compound; case; method; remark; result; measured
AlP–GaP heterointerface, coherently strained to (110)-oriented AlP; -; HSE06 with spin–orbit coupling; -; "ΔEc (second layer relative to the first layer) 0.573 eV; ΔEv (first layer relative to the second layer) -0.622 eV; calculated energy gap of the first layer 2.250 eV; calculated energy gap of the second layer 2.201 eV"; the interface of AlP with GaP (zincblende): valence band offset 0.55 eV (GaP's edge is the higher)
Si(001)/TiN(001) heterointerface with P atoms occupying Si sites; 1.35 x 10^14 cm^-2; HSE; "an idealized interface; the same calculation in r2SCAN failed its lab check"; "energy of the substitutional solute deep inside the Si region, relative to the primary interface site 1.54 eV; site energy when replacing a host atom in the third silicon atomic layer, with the main interface site taken as zero 0.78 eV; energy with respect to the main interfacial site when replacing Si in the first atomic layer of silicon 0.00 eV"; -
P42/mnm V8N(100) on Ia-3 Gd2O3(110); -; r2SCAN+rVV10 with HSE06 band edges; "this method failed a lab check: a barrier's change between two metals on one substrate; 4f levels left out"; "n-type Schottky barrier height 1.09 eV; p-type Schottky barrier height 4.30 eV"; -
Ge (100)/HoNiSb (100) junction; -; r2SCAN+rVV10 with HSE06 band edges; 4f levels left out; "ΔEv (film relative to the substrate) 0.17 eV; ΔEc (film relative to the substrate) 0.43 eV"; -
Bi2Al4O9 (010)/Sb2Se3 (100) junction; -; r2SCAN+rVV10; -; "interfacial work of separation 0.19 J/m²; smallest cross-interface atomic separation 3.02 Å; interface dipole potential step ΔV -0.29 eV"; -
Hf3W on top of a-HfO2; -; r2SCAN with HSE06 band edges; "a learned potential made the glass; doubtful"; p-type Schottky barrier height 4.513 eV; -
CrB4 (100)/trigonal La2O3 (0001) junction; -; r2SCAN+rVV10; -; "smallest cross-interface atomic separation 1.86 Å; interface dipole potential step ΔV 0.95 eV"; -
YFeO3 (110)/PbSb2O6 (11-20) junction; -; r2SCAN+rVV10 with HSE06 band edges; -; "ΔEv (film relative to the substrate) -0.23 eV; ΔEc (film relative to the substrate) 0.19 eV"; -